First-principles data

[r²SCAN] CrMn2Si (space group Fm-3m): unit-cell edge length a = 5.549 Å
[LDA] neptunium diarsenide (NpAs2) (space group P4/nmm), (100) slab, 3.9 Å slab: magnetization M = 0.99 Bohr magnetons per atom
[PBEsol] LiCaSb (space group Pnma), Mg atom occupying a Li lattice site, site fraction 1/8: substitutional energy = 1.03 eV
[HSE06] TiTaW2 (space group P4mm), neutral H interstitial, supercell of 32 atoms: density of states within about 0.4 eV of the Fermi energy = 0.824 states/eV per atom
[TASK] Y2Cr2CoAl (space group C2/m): density of states within about 0.4 eV of the Fermi energy = 0.981 states/eV per atom
[PBEsol] Ta3Mo4, thin (001)-oriented layer, t_film ≈ 11 Å, surface ∥ parent {100}_cubic: unit-cell edge length a = 3.179 Å, mean NN distance = 2.717 Å, separation of the outermost nuclei along the surface normal = 9.385 Å
[PBEsol] ordered Ta0.5Nb0.5P (space group Pc): mean atomic volume = 15.5 Å³/atom
[optPBE-vdW] TaSnSSe3 (space group Pm), isolated sheet, 2-layer slab: cleavage energy Ecl = 0.33 J m-2
[r²SCAN] Sr2Pd2Ag (space group P4/mbm), In atom occupying a Pd lattice site, site fraction 1/12: density of states within about 0.4 eV of the Fermi energy = 0.419 states/eV per atom
[PBEsol] YPt2Cu (space group I4/mmm), (100) slab, 4.1 Å slab: density of states within about 0.2 eV of the Fermi energy = 0.527 states/eV per atom
[r2SCAN-L] GaAl5P3As3 (space group Pmm2), neutral As monovacancy (site 1 of 3), supercell of 24 atoms: computed widest gap in the density of states around EF = 0.792 eV, computed HOMO-LUMO gap = 0.000 eV
[PBEsol] Cd2OS (space group Cm), neutral S vacancy (site 1 of 2), 32-atom cell: computed widest gap in the density of states around EF = 1.010 eV, computed HOMO-LUMO gap = 1.010 eV
[r²SCAN] Ni9Ag2AuC3 (space group P-3m1) (remark: doubtful): mean atomic volume = 11.0 Å³/atom
[PBEsol+D3] Ga3NP2 (space group I-4m2), (100) surface, 3.6 Å film: ionization potential (IP) = 5.01 eV
[HSE06] Zr2Fe8SiGe3 (space group Amm2): computed bandgap = 0.00 eV
[r²SCAN] ordered Mo3Sb0.5As0.5 (space group Pm-3): incompressibility = 240 GPa